Simulation summary

Task: estimate the harmonic transition-state theory on RPBE//rev-vdW-DF2 result for the reaction Ni(tmeda)Cl2* → NiCl2* + tmeda* on Ni/Si-terminated NiSi(111) precovered with 2.6 Si per nm² (1.54 nm² cell, tmeda: tetramethylethylenediamine) (remark: an adsorbed state may be short-lived; the saddle has no imaginary mode on a rigid slab; the surface itself rearranges; DFT didn't follow the whole path; may be too fast, as any rise to the separated fragments isn't counted; may be bound too weakly, as this method favours another spin; further bonds break past the saddle).
Answer: log10 of the forward rate constant in s⁻¹ at 200 °C 6.2, log10 of the forward rate constant in s⁻¹ at 300 °C 7.4 and log10 of the forward rate constant in s⁻¹ at 400 °C 8.2

Task: estimate the harmonic transition-state theory on rev-vdW-DF2 result for the reaction Rh(MeCp)(chd)* + O* → Rh(chd)* + cyclo[C(CH3)(O)CHCHCHCH]* on Rh(100) (chd: 1,3-cyclohexadiene) (remark: this method missed its lab check on barriers; an adsorbed state has a lower form, perhaps behind a barrier; the path may rise further; only an estimate, as no saddle converged).
Answer: log10 k$_{fwd}$ (s⁻¹ per site, unit coverages) at 200 °C 7.2, log10 k$_{fwd}$ (s⁻¹ per site, unit coverages) at 300 °C 8.0 and log10 k$_{fwd}$ (s⁻¹ per site, unit coverages) at 400 °C 8.5

Task: estimate the harmonic transition-state theory on RPBE//rev-vdW-DF2 result for the reaction RuCl4* + H* → RuCl3* + HCl* on Al/Ru-terminated RuAl(110) (remark: only an estimate, as no saddle converged).
Answer: log10 k$_{fwd}$ (s⁻¹ per site, unit coverages) at 200 °C -8.6, log10 k$_{fwd}$ (s⁻¹ per site, unit coverages) at 300 °C -4.3, log10 k$_{fwd}$ (s⁻¹ per site, unit coverages) at 400 °C -1.3 and log10 of the backward rate constant in site⁻¹ s⁻¹ at 300 °C and unit coverages 10.6

Q: What does harmonic transition-state theory on RPBE//rev-vdW-DF2 give for the elementary reaction cyclo[CCHCHCHCH]_ads → cyclo[CCCHCHCH]_ads + H_ads over Si/Ti-terminated C54-type TiSi$_2$(131) (axis setting a < b < c)?
A: The log10 of the forward rate constant in s⁻¹ at 200 °C is 2.9, the log10 of the forward rate constant in s⁻¹ at 300 °C is 4.7, the log10 of the forward rate constant in s⁻¹ at 400 °C is 6.0 and the log10 of the backward rate constant in site⁻¹ s⁻¹ at 300 °C and unit coverages is 5.7.

Task: estimate the harmonic transition-state theory on RPBE//rev-vdW-DF2 result for Si$_3$H$_8$* → SiH$_3$SiH$_2$SiH$_2$* + H*, Co/Si-terminated CoSi(100), 2.6 acac nm⁻² precoverage (1.56 nm² cell, acac: acetylacetonate) (remark: an adsorbate has partly split; it may split as it lands).
Answer: log10 of the forward rate constant in s⁻¹ at 200 °C 7.9, log10 of the forward rate constant in s⁻¹ at 300 °C 8.8 and log10 of the forward rate constant in s⁻¹ at 400 °C 9.4

Task: estimate the harmonic transition-state theory on rev-vdW-DF2 result for the reaction MoO2I2* + Si* → MoO2I* + SiI* on Mo(111) (remark: this method missed its lab check on barriers; a bond is so stretched that an adsorbate may be little more than its pieces; no saddle, and the path may rise further; a reactant or product has no intact minimum).
Answer: log10 k$_{fwd}$ (s⁻¹ per site, unit coverages) at 200 °C -1.4, log10 k$_{fwd}$ (s⁻¹ per site, unit coverages) at 300 °C 1.0 and log10 k$_{fwd}$ (s⁻¹ per site, unit coverages) at 400 °C 2.7

Task: estimate the harmonic transition-state theory on RPBE//rev-vdW-DF2 result for the reaction SiI2N(C(CH3)(NCH(CH3)2))(CH(CH3)2)* → SiIN(C(CH3)(NCH(CH3)2))(CH(CH3)2)* + I* on Co/Si-terminated CoSi2(110) (remark: the saddle has no imaginary mode on a rigid slab).
Answer: log10 of the forward rate constant in s⁻¹ at 200 °C 8.3, log10 of the forward rate constant in s⁻¹ at 300 °C 9.1, log10 of the forward rate constant in s⁻¹ at 400 °C 9.6 and log10 of the backward rate constant in site⁻¹ s⁻¹ at 300 °C and unit coverages 6.1

Task: estimate the harmonic transition-state theory on rev-vdW-DF2 result for the reaction SiH3CH3* → CH3* + SiH3* on Si-terminated Mo3Si(110) precovered with 7.4 CH3 per nm² (cell cross-section 1.35 nm^2) (remark: this method missed its lab check on clean surfaces' barriers; the layer rearranges into a higher form than its reference, and a lower one may exist; the layer has a lower arrangement that the search missed).
Answer: log10 of the forward rate constant in s⁻¹ at 200 °C 3.4, log10 of the forward rate constant in s⁻¹ at 300 °C 5.0 and log10 of the forward rate constant in s⁻¹ at 400 °C 6.2

Task: estimate the harmonic transition-state theory on RPBE//rev-vdW-DF2 result for the formation of SiH$_2$* and Cl* from adsorbed SiH$_2$Cl on (010)-oriented ScSi with Sc/Si surface termination (Miller indices for c < a < b).
Answer: log10 of the forward rate constant in s⁻¹ at 200 °C 12.3, log10 of the forward rate constant in s⁻¹ at 300 °C 12.3, log10 of the forward rate constant in s⁻¹ at 400 °C 12.3 and log10 of the backward rate constant in site⁻¹ s⁻¹ at 300 °C and unit coverages 2.2

Q: What does harmonic transition-state theory on RPBE//rev-vdW-DF2 give for the reaction NiCp2* → Ni(cyclo[CCHCHCHCH])(Cp)* + H* on Al-terminated Ni2Al3(10-11)?
A: The log10 of the forward rate constant in s⁻¹ at 200 °C is 0.0, the log10 of the forward rate constant in s⁻¹ at 300 °C is 2.3, the log10 of the forward rate constant in s⁻¹ at 400 °C is 4.0, the log10 of the backward rate constant in site⁻¹ s⁻¹ at 300 °C and unit coverages is -14.6 and the log10 of the probability of reaction per surface impingement from the gas at 300 °C is -8.8.

Q: What does harmonic transition-state theory on optB88-vdW//rev-vdW-DF2 give for the dissociation of adsorbed Mo(NH$_3$)(CO)$_4$ into adsorbed Mo(NH$_2$)(CO)$_4$ and H on Mo/N-terminated β-Mo$_2$N(001) (remark: the same calculation in rev-vdW-DF2 missed its lab check on barriers)?
A: The log10 of the forward rate constant in s⁻¹ at 200 °C is 2.0, the log10 of the forward rate constant in s⁻¹ at 300 °C is 3.8 and the log10 of the forward rate constant in s⁻¹ at 400 °C is 5.1.

Task: estimate the harmonic transition-state theory on rev-vdW-DF2 result for the reaction CF* → C* + F* on Ru(0001) precovered with 3.9 CN per nm² (cell cross-section 1.02 nm^2) (remark: this method missed its lab check on clean surfaces' barriers).
Answer: log10 of the forward rate constant in s⁻¹ at 200 °C 0.5, log10 of the forward rate constant in s⁻¹ at 300 °C 2.7, log10 of the forward rate constant in s⁻¹ at 400 °C 4.2 and log10 of the backward rate constant in site⁻¹ s⁻¹ at 300 °C and unit coverages 3.6

Task: estimate the harmonic transition-state theory on rev-vdW-DF2 result for the reaction HCOOH* → COOH* + H* on Ir(111) precovered with 2.9 CH2CHCH2 per nm² (1.03 nm² cell) (remark: this method missed its lab check on clean surfaces' barriers).
Answer: log10 of the forward rate constant in s⁻¹ at 200 °C 5.1, log10 of the forward rate constant in s⁻¹ at 300 °C 6.3, log10 of the forward rate constant in s⁻¹ at 400 °C 7.1 and log10 of the backward rate constant in site⁻¹ s⁻¹ at 300 °C and unit coverages 0.0

Task: estimate the harmonic transition-state theory on rev-vdW-DF2 result for the reaction SiH2N(CH3)2* → SiHN(CH3)2* + H* on Si/Ti-terminated Ti5Si3(0001) (remark: this method missed its lab check on barriers; the program warned about an electronic state).
Answer: log10 of the forward rate constant in s⁻¹ at 200 °C 8.8, log10 of the forward rate constant in s⁻¹ at 300 °C 9.5, log10 of the forward rate constant in s⁻¹ at 400 °C 10.0 and log10 of the backward rate constant in site⁻¹ s⁻¹ at 300 °C and unit coverages 3.0

Q: What does harmonic transition-state theory on RPBE//rev-vdW-DF2 give for CH$_2$CNCH$_2$* → CH$_2$NCCH* + H* on η2-CuAl(001) (Al/Cu-terminated, axis convention b < c < a)?
A: The log10 of the forward rate constant in s⁻¹ at 200 °C is -2.3, the log10 of the forward rate constant in s⁻¹ at 300 °C is 0.6, the log10 of the forward rate constant in s⁻¹ at 400 °C is 2.6 and the log10 of the backward rate constant in site⁻¹ s⁻¹ at 300 °C and unit coverages is 1.5.

Task: estimate the harmonic transition-state theory on rev-vdW-DF2 result for cleavage of SiH$_4$* into SiH$_3$* + H* on a NbSi$_2$(10$\bar{1}$2) slab terminated by Si and pre-covered by 7.8 CH$_3$ per nm² (cell cross-section 1.53 nm^2) (remark: this method missed its lab check on clean surfaces' barriers; the surface itself rearranges; the layer rearranges into a higher form than its reference, and a lower one may exist; may include a further rebuilding of the surface).
Answer: log10 of the forward rate constant in s⁻¹ at 200 °C 12.8, log10 of the forward rate constant in s⁻¹ at 300 °C 12.9, log10 of the forward rate constant in s⁻¹ at 400 °C 12.9 and log10 of the backward rate constant in site⁻¹ s⁻¹ at 300 °C and unit coverages 7.9

Task: estimate the harmonic transition-state theory on r²SCAN+rVV10//rev-vdW-DF2 result for the reaction CH3C* → CH2C* + H* on Al/Cu-terminated θ-CuAl2(101) (remark: the same calculation in rev-vdW-DF2 missed its lab check on barriers).
Answer: log10 of the forward rate constant in s⁻¹ at 200 °C 4.2, log10 of the forward rate constant in s⁻¹ at 300 °C 5.7 and log10 of the forward rate constant in s⁻¹ at 400 °C 6.7

Task: estimate the harmonic transition-state theory on optB88-vdW//rev-vdW-DF2 result for the reaction cyclo[CH(SiH)CHCHCHCH]* → (Cp)* + SiH* on Si-terminated HfSi(210) (axes b < c < a) (remark: the same calculation in rev-vdW-DF2 missed its lab check on barriers).
Answer: log10 of the forward rate constant in s⁻¹ at 200 °C 7.9, log10 of the forward rate constant in s⁻¹ at 300 °C 8.9, log10 of the forward rate constant in s⁻¹ at 400 °C 9.6 and log10 of the backward rate constant in site⁻¹ s⁻¹ at 300 °C and unit coverages 5.2

Task: estimate the harmonic transition-state theory on r²SCAN+rVV10//rev-vdW-DF2 result for the reaction AlH(CH3)2* → AlH(CH3)* + CH3* on Al/Ni-terminated NiAl(110) precovered with 3.0 Me-amd per nm² (1.64 nm² cell, Me-amd: N,N'-dimethylacetamidinate) (remark: the same calculation in rev-vdW-DF2 missed its lab check on clean surfaces' barriers; the barrier may be too high, as the path starts above the reactants' lowest state; the layer rearranges into a higher form than its reference, and a lower one may exist).
Answer: log10 of the forward rate constant in s⁻¹ at 200 °C 5.4, log10 of the forward rate constant in s⁻¹ at 300 °C 6.5, log10 of the forward rate constant in s⁻¹ at 400 °C 7.3, log10 of the backward rate constant in site⁻¹ s⁻¹ at 300 °C and unit coverages 3.6 and log10 of the probability of reaction per impinging gas molecule at 300 °C, provided the layer does not block it -0.4

Task: estimate the harmonic transition-state theory on r²SCAN+rVV10//rev-vdW-DF2 result for HCl* → Cl* + H* on Si-terminated IrSi(011) (b < a < c setting) with 12.7 F/nm² preadsorbed (cell cross-section 1.57 nm^2) (remark: the same calculation in rev-vdW-DF2 missed its lab check on clean surfaces' barriers; the surface itself rearranges; the layer rearranges into a lower form than its reference; the layer has a lower arrangement that the search missed; counts from the reactant's rearranged layer; the search may have missed a lower arrangement of the layer; may include a further rebuilding of the surface; the layer is metastable; only an estimate, as no saddle converged).
Answer: log10 of the forward rate constant in s⁻¹ at 200 °C 13.0, log10 of the forward rate constant in s⁻¹ at 300 °C 13.1 and log10 of the forward rate constant in s⁻¹ at 400 °C 13.1

Q: What does harmonic transition-state theory on rev-vdW-DF2 give for the reaction H2* → 2 H* on Si-terminated MnP-type RhSi(011) (axes b < a < c) precovered with 15.2 H per nm² (cell cross-section 1.58 nm^2) (remark: this method missed its lab check on clean surfaces' barriers)?
A: The log10 of the forward rate constant in s⁻¹ at 200 °C is 7.3, the log10 of the forward rate constant in s⁻¹ at 300 °C is 7.7, the log10 of the forward rate constant in s⁻¹ at 400 °C is 8.1 and the log10 of the backward rate constant in site⁻¹ s⁻¹ at 300 °C and unit coverages is 12.5.

Task: estimate the harmonic transition-state theory on RPBE//rev-vdW-DF2 result for the reaction Al(N(CH3)2)2(Cp)* → Al(N(CH3)2)2* + (Cp)* on Al-terminated D023-ZrAl3(110).
Answer: log10 of the forward rate constant in s⁻¹ at 200 °C 8.5, log10 of the forward rate constant in s⁻¹ at 300 °C 9.3, log10 of the forward rate constant in s⁻¹ at 400 °C 9.8, log10 of the backward rate constant in site⁻¹ s⁻¹ at 300 °C and unit coverages 2.2 and log10 of the probability of reaction per surface impingement from the gas at 300 °C -2.8

Task: estimate the harmonic transition-state theory on r²SCAN+rVV10//rev-vdW-DF2 result for dissociation of adsorbed SiCl$_3$N(CH$_3$)$_2$ into adsorbed N(CH$_3$)$_2$ and SiCl$_3$ on the (110) surface of tetragonal MoSi$_2$, Mo/Si-terminated (remark: the same calculation in rev-vdW-DF2 missed its lab check on barriers; only an estimate, as no saddle converged).
Answer: log10 of the forward rate constant in s⁻¹ at 200 °C 4.4, log10 of the forward rate constant in s⁻¹ at 300 °C 6.1, log10 of the forward rate constant in s⁻¹ at 400 °C 7.2, log10 of the backward rate constant in site⁻¹ s⁻¹ at 300 °C and unit coverages 4.0 and log10 of the probability of reaction per surface impingement from the gas at 300 °C -0.1

Task: estimate the harmonic transition-state theory on optB88-vdW//rev-vdW-DF2 result for the reaction Si3H8* → SiH3SiH2SiH2* + H* on Si-terminated NiSi2(111) precovered with 8.7 Cl per nm² (1.15 nm² cell) (remark: the same calculation in rev-vdW-DF2 missed its lab check on clean surfaces' barriers; the surface itself rearranges; the layer rearranges into a higher form than its reference, and a lower one may exist).
Answer: log10 of the forward rate constant in s⁻¹ at 200 °C -5.7, log10 of the forward rate constant in s⁻¹ at 300 °C -2.7, log10 of the forward rate constant in s⁻¹ at 400 °C -0.5, log10 of the backward rate constant in site⁻¹ s⁻¹ at 300 °C and unit coverages 6.1 and log10 of the probability of reaction per impinging gas molecule at 300 °C, provided the layer does not block it -14.7

Q: What does harmonic transition-state theory on r²SCAN+rVV10//rev-vdW-DF2 give for CH$_3$NC(CH$_3$)O* + O* -> CH$_3$C(O)NCH$_2$* + OH* on Cu (111) (remark: the same calculation in rev-vdW-DF2 missed its lab check on barriers)?
A: The log10 k$_{fwd}$ (s⁻¹ per site, unit coverages) at 200 °C is 1.6, the log10 k$_{fwd}$ (s⁻¹ per site, unit coverages) at 300 °C is 3.5, the log10 k$_{fwd}$ (s⁻¹ per site, unit coverages) at 400 °C is 4.8 and the log10 of the backward rate constant in site⁻¹ s⁻¹ at 300 °C and unit coverages is 4.3.

Task: estimate the harmonic transition-state theory on r²SCAN+rVV10//rev-vdW-DF2 result for CH$_2$CHCH(ads) → CHCHCH(ads) + H(ads) on the Pt(111) surface (remark: the same calculation in rev-vdW-DF2 missed its lab check on barriers).
Answer: log10 of the forward rate constant in s⁻¹ at 200 °C 6.6, log10 of the forward rate constant in s⁻¹ at 300 °C 7.8, log10 of the forward rate constant in s⁻¹ at 400 °C 8.6 and log10 of the backward rate constant in site⁻¹ s⁻¹ at 300 °C and unit coverages 6.4

Task: estimate the harmonic transition-state theory on RPBE//rev-vdW-DF2 result for Hf(HF)(NH)F* → Hf(NH)F* + HF* on Hf/N-terminated HfN(100) (remark: freeing the products takes more than this barrier; a reactant or product has no intact minimum).
Answer: log10 of the forward rate constant in s⁻¹ at 200 °C 11.1, log10 of the forward rate constant in s⁻¹ at 300 °C 11.4 and log10 of the forward rate constant in s⁻¹ at 400 °C 11.6

Q: What does harmonic transition-state theory on rev-vdW-DF2 give for the reaction Ta((CH3)3CN)(HN(CH3)2)(N(CH3)2)N* → Ta((CH3)3CN)(N(CH3)2)N* + HN(CH3)2* on N-terminated ε-TaN(10-11) (remark: this method missed its lab check on barriers)?
A: The log10 of the forward rate constant in s⁻¹ at 200 °C is 6.9, the log10 of the forward rate constant in s⁻¹ at 300 °C is 8.4, the log10 of the forward rate constant in s⁻¹ at 400 °C is 9.5 and the log10 of the backward rate constant in site⁻¹ s⁻¹ at 300 °C and unit coverages is -0.6.